Computed values

Formula & Space group & Case & Theory & Remark & Result \\
\hline
gas-phase ion-pair formation e⁻ + AlCl2(OiPr) → AlCl2⁻ + OiPr⁺ (rearranged) + e⁻ & - & - & B2GP-PLYP-D3(BJ)//ωB97X-D3(BJ) & not checked against measurements & thermochemical onset at 0 K 8.29 eV \\
densified SiO$_{2}$ glass & - & reaction Si-O + H2O → Si-OH + H-O of one molecule with one Si-O bond, at one 1.64 Å bond picked for a low product, with the attacked Si bonded to 4 O, and the leaving O to 2 Si at an angle of 123° to the bond, in the product & r2SCAN+rVV10 & the glass is a bond-switching model & Si–O distance (attacked atom to leaving atom) 4.16 Å; Si–O_mol distance at the attacked Si 1.62 Å; distance between the O of the molecule and the transferred H 2.23 Å; O(leaving)–H(transferred) distance 0.97 Å \\
the gas-phase dissociative ionization e⁻ + cyclopentanone → C5H7O⁺ (SMILES O=C1[CH]CCC1) (rearranged) + H + 2 e⁻ & - & - & PBE0-D3(BJ)//ωB97X-D3(BJ) & - & thermochemical onset at 0 K 11.46 eV \\
alpha-SnO & P4/nmm & interstitial Mg & DD-RSH-CAM & an unsure finite-size correction; a lower state may be missing; a less sure level; a charge may not be stable; the host's gap may be too wide; this method missed its lab check & transition level ε(2+/+) measured from the VBM 0.22 eV; transition level ε(2+/+) measured down from the CBM 0.28 eV; transition level ε(+/0) measured from the VBM 0.35 eV; transition level ε(+/0) measured down from the CBM 0.15 eV \\
HfN & Fm-3m & randomly placed H atoms on N sites, 5.8 per 100 lattice sites, or 12% of the N sites & GGA-PBEsol & - & g(E$_{F}$), electronic density of states per atom at the Fermi level 0.30 states/(eV atom) \\
MFM capacitor at V = 0 (film: Pca21 HfO$_{2}$ (001), both electrodes: TiN (111) with Ti termination) & - & 8 cation monolayers, rocksalt TiN epitaxially strained to the ferroelectric, atomically sharp interfaces, monodomain, P referenced to the Fm-3m fluorite phase & LDA on r2SCAN+rVV10 geometries & not checked against measurements & out-of-plane electric field in the film (negative when opposite to the polarization) 0.1 MV/cm \\
amorphous In-Ga-Zn-O (In:Ga:Zn = 3:1:1) & - & In atom (with a share of the trapped electrons; neighbours O at 2.19, 2.20, 2.23 and 2.24 Å; nearest metal In at 2.99 Å; 1.92 Å from the defect) at an O vacancy holding one H (charge -1; as H on metal; the missing O was bonded to 3 In; nearest metals In at 1.8 Å, In at 1.9 Å, In at 2.1 Å, Ga at 3.5 Å and In at 3.7 Å) & HSE06 ΔSCF on r2SCAN geometries & not checked against measurements; a learned potential made the glass; it may ionize in a larger cell; metals trap two of the electrons, and in HSE06 such forms are almost never as stable as charge +1; without the cell's charged background, about 0.2 eV higher per unit of positive charge & In 3d XPS binding energy shift vs. the mean over In atoms in the defect-free film -0.55 eV \\
initially bare Pd(110), after adsorbing 4.7 Cl per nm² & - & removal of one surface atom as PdCl2(g), 0.86 nm² cell & r2SCAN+rVV10 & not checked against measurements; an upper bound; its electronic state is in doubt; r2SCAN+rVV10's magnetism here may be an artefact & energy of removal at the most favourable site found, using surface ligands where any are needed 5.43 eV \\
rock salt Ga0.75Sc0.25N with compensating vacancies on 4.17% of the cation sites and compensating vacancies on 4.17% of the N sites & - & zero external stress, random alloy modelled by one Ga$_{34}$Sc$_{12}$N$_{46}$ SQS & HSE06 on r2SCAN+rVV10 geometries & this method missed its lab check & computed band gap (counting any defect levels) 2.60 eV \\
BCl$_{3}$ adsorbed on the clean NiAl(110) surface & - & adsorbed as the whole molecule, 1.08 per square nanometre & r2SCAN+rVV10 & - & sum of the net atomic Bader charges over the adsorbate -0.96 e; adsorbate-induced work-function shift, Δφ 0.29 eV \\
reaction of adsorbed RhCl(PF3)2 with adsorbed Si to give adsorbed Rh(PF3)2 and adsorbed SiCl on Rh(111) pre-covered with 10.2 Si atoms per nm² & - & 1.57 nm² surface supercell & optB88-vdW//rev-vdW-DF2 & the same calculation in rev-vdW-DF2 missed its lab check on clean surfaces' barriers; an adsorbed state may be short-lived; it may split as it lands; the surface itself rearranges; the barrier may be too low, as DFT didn't follow the whole path & activation barrier with respect to the separately adsorbed reactants 0.47 eV \\
zinc-blende ZnTe & - & point defect Si$_{Te}$ & HSE & spin-orbit coupling matters here, and is left out & transition level ε(0/−) measured from the VBM 0.45 eV; transition level ε(0/−) measured down from the CBM 1.87 eV; transition level ε(−/2−) measured from the VBM 1.13 eV; transition level ε(−/2−) measured down from the CBM 1.19 eV \\